PBEsol predicts that Zr2AsN (P4/mmm) (remark: doubtful: the cell and its end members may not have kept one structure) has an energy of mixing from ZrN and ZrAs in the Fm-3m structure of 575.8 meV/atom.